Simulation summary

Formula, Space group, Functional, Fermi-level DOS projected onto Y 4d orbitals (per eV per Y atom), Fermi-level DOS projected onto Ir 5d orbitals (per eV per Ir atom), Fermi-level DOS projected onto Ge 4s orbitals (per eV per Ge atom), Fermi-level DOS projected onto Ge 4p orbitals (per eV per Ge atom), Fermi-level DOS projected onto Si 3p orbitals (per eV per Si atom)
tetragonal Y2Ir4Ge3Si, P-4m2, DFT (r2SCAN), 0.67, 0.40, 0.035, 0.29, 0.42